[HSE06] an O vacancy holding one H in amorphous InGaZnO4 of low density (4.75 g/cm³), mean over 3 sites with 3 In around the site (remark: a learned potential made the glass; not checked against measurements; leaves out levels buried in the valence band; some of its traps are shallow in r2SCAN, and may ionise in a larger cell): filled Kohn-Sham defect level relative to the conduction band minimum (charge -1) = -0.86 eV
[r2SCAN with HSE06 band edges] zinc-blende AlP (F-43m), Ta on Al's site: highest stable charge = 2 e, lowest stable charge = 0.00 e
[r2SCAN+rVV10] hydroxylated monoclinic HfO2(-111), with 2.3 terminal OH and 2.3 bridging OH per nm², S atom (bonded to H and C, and to Hf of the surface; donating an H bond to O) of intact adsorbed MeSH, coverage 0.76 per nm²: bond length S-H = 1.37 Å, bond length S-C = 1.81 Å, bond length S-Hf (to the surface) = 2.80 Å, hydrogen-bond length from H to its acceptor (donated to O) = 1.84 Å, height above the adsorbate-free surface's top heavy atom = 1.0 Å
[harmonic transition-state theory on rev-vdW-DF2] reaction Si(CH3)2(N(CH3)2)* → Si(CH3)(N(CH3)2)* + CH3* on Mo(110) (remark: this method missed its lab check on barriers): log10 of the forward rate constant in s⁻¹ (200 °C) = 7.2, log10 of the forward rate constant in s⁻¹ (300 °C) = 8.2, log10 of the forward rate constant in s⁻¹ (400 °C) = 9.0, log10 of the backward rate constant in s⁻¹ (300 °C, per site at unit coverages) = 3.5
[optB88-vdW//rev-vdW-DF2] reaction Al(C2H5)(acac)* → Al(acac)* + C2H5* on Al-terminated θ-CuAl2(001), acac: acetylacetonate (remark: the same calculation in rev-vdW-DF2 missed its lab check): activation barrier from the adsorbed reactant = 1.19 eV
[scalar-relativistic r2SCAN] H + Pb system (two neutral atoms in free space), lowest state found, head-on (180° c.m. scattering), c.m. energies (remark: not checked against measurements; lacks spin-orbit coupling, which matters here): distance of closest approach (at 1 eV) = 1.283 Å, distance of closest approach (at 3 eV) = 1.194 Å, distance of closest approach (at 10 eV) = 1.020 Å, distance of closest approach (at 30 eV) = 0.804 Å, distance of closest approach (at 100 eV) = 0.567 Å
[HISS] O vacancy near the amorphous Al2O3/amorphous In3GaZn2O8 interface, site in the amorphous In3GaZn2O8 film, 1.4 Å off interface 2, bonds to 1 gallium, 2 indium and 1 zinc (remark: one site in one model; a metastable level in HSE06; the glass itself may hold the carrier; not converged with the cell's size; the same calculation in HSE06 missed its lab check): transition level above valence band of amorphous In3GaZn2O8 (+1/0) = 2.36 eV
[one-shot HSE06 on r2SCAN+rVV10 orbitals and geometries] vacuum-separated Hf0.5Zr0.5O2 (010) slab containing 6 cation planes and constructed from the antipolar orthorhombic structure (space group Pbca), indexing cell: 10.0 × 5.2 × 5.1 Å, cation order: alternating Hf/Zr planes, biaxial strain: +1.5%, adsorbates: none (remark: not checked against measurements; the k-mesh can miss a band edge): electron affinity (from the bulk band edge, face with the higher vacuum level) = 4.14 eV, electron affinity (from the bulk band edge, face with the lower vacuum level) = 4.09 eV
[B3LYP-D4/C-PCM] second intermediate in the aqueous cleavage of the Hf-O bond of Hf(OH)3-OSi(OH)3 (a cluster model of a silicate of Hf) by HCl, 3 further explicit waters, etchant at 1 mol/L, its parts already together, a path on which the metal first binds the new group; at this point: with the bond whole and a new group other than water on the metal: Hf-O distance (bond to the leaving group) = 2.344 Å, Hf-Cl distance (new bond) = 2.555 Å, angle between the new bond and the bond to the leaving group = 84 degrees
[r2SCAN+rVV10] H atom adsorbed on the clean Ir(111) surface, at an adsorbate coverage of 0.98 per square nanometre: deformation energy of the surface = 0.05 eV, interaction energy of the deformed adsorbate and surface = -2.92 eV, nonlocal dispersion term of the adsorption energy = -0.04 eV, zero-point energy change on adsorption = 0.18 eV, highest harmonic wavenumber of the adsorbate = 2192 cm-1
[r2SCAN] Si3Ge:Te (P-4m2, 12.5% of Ge sites, [Te] = 1.5×10²¹ cm⁻³), periodically doped ordered alloy, neutral impurities, r2SCAN cell parameters from before doping (remark: the same calculation in HSE06 missed its lab check): change from spin-orbit coupling in the optical effective mass (undoped host with as many electrons in rigid bands) = 0.0 %
[optB88-vdW//rev-vdW-DF2] reaction MoHCp2* → MoCp2* + H* on Si-terminated tetragonal MoSi2(112) (remark: this method puts whole depositions too far uphill): reaction energy (each species adsorbed separately) = -0.42 eV
[r2SCAN-D4//ωB97X-D3(BJ)] gas-phase dissociative electron attachment e⁻ + HfH(vinyl)3 → Hf(vinyl)3 + H⁻ (remark: not checked against measurements): thermochemical threshold energy at 0 K = 2.54 eV
[r2SCAN+rVV10] non-polar orthorhombic (Pbcn) ZrO2 with In on 12.5% of the cation sites and Ta on 12.5% of the cation sites, stress-free, one quasi-random Zr24In4Ta4O64 cell (remark: not checked against measurements): energy relative to the polar Pca21 phase = 54.5 meV per formula unit
[ωB97M-V without VV10//ωB97X-D3(BJ)] gaseous TaCl5(OH2), name: aquapentachlorotantalum (remark: not checked against measurements): mean static electronic polarizability = 18.7 Å³
[ωB97X-D3(BJ)] gaseous Co(SiCl3)⁺, quartet, rearranged, cation of: (trichlorosilyl)cobalt (remark: a ground state's spin is unsure): Hirshfeld charge on the Co atom = 0.60 e, Hirshfeld spin population on the Co atom = 2.57
[ωB97M-V/SMD//B3LYP-D4] the intermediate in the aqueous cleavage of the Si-Si bond of Si(OH)3-SiH3 (a cluster model of silicon) by acid hydrolysis with H3O⁺, 3 further explicit waters, etchant at 1 mol/L, associative path; at this point: adduct: Si-Si Wiberg bond order (bond to the leaving group) = 0.90, intrinsic atomic orbital charge on the central Si = 1.50 e, intrinsic atomic orbital charge on the leaving Si = 0.31 e
[LDA] polar orthorhombic HfO2 with Si substituting for 6.25% of the cations, in-plane lattice fixed to the polar phase's (001) plane at +2% biaxial strain, most stable orientation of this phase, one Hf30Si2O64 special quasirandom structure (remark: not checked against measurements): shortest edge of the pseudocubic cell = 4.887 Å, middle edge of the pseudocubic cell = 5.047 Å, longest edge of the pseudocubic cell = 5.311 Å
[optB88-vdW//rev-vdW-DF2] the reaction AlHCl2* → AlHCl* + Cl* on Rh(111) (remark: the same calculation in rev-vdW-DF2 missed its lab check): activation barrier from the adsorbed reactant = 0.20 eV, energy of the transition state relative to the gas-phase reactant = -2.59 eV
[rev-vdW-DF2//r2SCAN+rVV10] OH-terminated amorphous SiO2 (4.1 OH nm⁻²), reaction O-[C5H13O2Si]* + Hf(MeCp)2Me(OMe) → O-Hf(MeCp)2(OMe)* + [C5H13O2Si]Me (Hf(MeCp)2Me(OMe) = methoxo(methyl)bis(methylcyclopentadienyl)hafnium) at a full inhibitor layer of trimethoxy(propyl)silane (bound by Si(nPr)(OMe)3 + H* → SiC5H13O2* + CH4O; 2.8 per nm²), less one molecule per cell,, 1.45 nm² periodic slab model (remark: not checked against measurements; a spectator ligand has slipped on or left its metal; an unconfirmed saddle; one patch of a glass that a learned potential made; the slab has a lower form): transition-state energy (relative to the separated reactants) = 1.69 eV, activation barrier (from the adsorbed state) = 2.46 eV
[r2SCAN+rVV10//rev-vdW-DF2] conversion of adsorbed N2H4 and adsorbed fluorine into adsorbed NH2NH and adsorbed HF on W(110) (remark: not checked against measurements): reaction energy (each species adsorbed separately) = 0.33 eV
[CCSD(T)//PBE0-D3(BJ)] gas-phase reaction Fe(CO)4(NCMe) → Fe(CO)4 + MeCN, NCMe: acetonitrile (remark: a ground state's spin is unsure; a large T1 diagnostic): bond dissociation enthalpy at 298 K = 129.3 kJ/mol
[r2SCAN with half a core hole] amorphous In-Ga-Zn oxide (In:Ga:Zn = 10:1:1), O atom (neighbours Ga at 1.89 Å (which has 5 O), In at 2.16 Å (6 O), In at 2.26 Å (6 O), In at 2.33 Å (6 O)), defect-free, quenched sample 3, 1 eV broadening, energy scale calibrated to ZnO's measured peak (remark: not checked against measurements; a learned potential made the glass): peak cross-section of the O K-edge absorption (1st of 4 peaks) = 0.92 Mb, peak cross-section of the O K-edge absorption (2nd of 4 peaks) = 1.01 Mb, peak cross-section of the O K-edge absorption (3rd of 4 peaks) = 0.74 Mb, peak cross-section of the O K-edge absorption (4th of 4 peaks) = 0.48 Mb
[PBEsol] rutile TiO2 supercell (8 formula units) containing 1 oxygen vacancy and 2 Al substituting for Ti, lowest-energy configuration found, (110) film strained 50% of the way to the RuO2 lattice, space group Cm, ideal rutile axes with a ≤ b (remark: the same calculation in r2SCAN+rVV10 missed its lab check; the cell is polar, so this may be a frozen ferroelectric's response; r2SCAN+rVV10 missed a lab check of how strain shifts anatase's soft mode; undoped rutile TiO2 comes out much too soft): soft-mode frequency along a = 261 cm-1, soft-mode frequency along b = 261 cm-1, soft-mode frequency along c = 118 cm-1, soft-mode share of the ionic permittivity along a = 0.21, soft-mode share of the ionic permittivity along b = 0.21, soft-mode share of the ionic permittivity along c = 0.72
[PBEsol + harmonic transition-state theory on rescaled r2SCAN geometries and vibrations] HfN (Fm-3m), fluorine diffusing interstitially, HF/H2 atmosphere at 1 bar per gas, treated as a dilute solid solution with no compound precipitation (remark: not checked against measurements): log10 of the permeability in atoms/(m s) (100 °C) = -53.6, log10 of the permeability in atoms/(m s) (400 °C) = -21.9, log10 of the permeability in atoms/(m s) (800 °C) = -7.1
[rev-vdW-DF2] the reaction NH2NH* → NHNH* + H* on Mo/N-terminated β-Mo2N(001) (remark: this method missed its lab check): activation barrier from the adsorbed reactant = 0.77 eV
[rev-vdW-DF2] reaction Al(CH3)3F* + IrF5* → Al(CH3)2F* + Ir(CH3)F5* on the Al/Ir-terminated IrAl(110) surface (remark: this method missed its lab check; probably too high; only an estimate, as no saddle converged): activation barrier from the separately adsorbed reactants = 1.72 eV
[transition-state theory on rev-vdW-DF2//r2SCAN+rVV10] Ge(111) surface with Cl termination, reaction SiCl2(g) + Cl* → SiCl3* (insertion in a surface bond) at a surface Ge atom, 1.25 nm² simulation cell (remark: not checked against measurements): log10 of the rate of crossing the barrier in s⁻¹ (from the gas at 1 Torr, per free site, 300 °C) = -1.9, log10 of the rate of crossing the barrier in s⁻¹ (from the gas at 1 Torr, per free site, 400 °C) = -1.4, log10 of the rate of crossing the barrier in s⁻¹ (from the gas at 1 Torr, per free site, 500 °C) = -1.1, log10 of the rate constant of crossing the barrier in s⁻¹ (from the adsorbed state, 300 °C) = 7.0, log10 of the rate constant of crossing the barrier in s⁻¹ (from the adsorbed state, 400 °C) = 7.6, log10 of the rate constant of crossing the barrier in s⁻¹ (from the adsorbed state, 500 °C) = 8.0
[rev-vdW-DF2] solid Al(C8H20N3)H2 (C8H20N3 has SMILES CN(C)CC[N-]CCN(C)C), molecular crystal, space group Pbcn, 4 formula units per primitive cell: mean Al-N bond length = 2.071 Å, shortest intermolecular H-H contact = 2.07 Å, shortest intermolecular C-H contact = 2.83 Å, shortest intermolecular C-C contact = 3.50 Å
[r2SCAN] tetragonal (P42/nmc) Hf0.5Zr0.5O2 with uncompensated O vacancies on 4.69% of the O sites, 0 GPa, Hf16Zr16O61 quasirandom supercell, single configuration (remark: not checked against measurements): shortest edge of the pseudocubic cell = 5.066 Å, middle edge of the pseudocubic cell = 5.068 Å, longest edge of the pseudocubic cell = 5.197 Å
[harmonic transition-state theory on r2SCAN+rVV10//rev-vdW-DF2] *CH3CHCH2N(CH3)CH3 → *CH3CCH2N(CH3)CH3 + *H on the Ni/Si-terminated NiSi(111) facet (remark: the same calculation in rev-vdW-DF2 missed its lab check on barriers): log10 of the forward rate constant in s⁻¹ (200 °C) = 1.6, log10 of the forward rate constant in s⁻¹ (300 °C) = 3.6, log10 of the forward rate constant in s⁻¹ (400 °C) = 5.0, log10 of the backward rate constant in s⁻¹ (300 °C, per site at unit coverages) = 0.7
[PBE0-D3(BJ)//ωB97X-D3(BJ)] gaseous Ti(OH), name: hydroxotitanium (remark: not checked against measurements; a ground state's spin is unsure; an electronic state is unsure): adiabatic ionization energy = 6.44 eV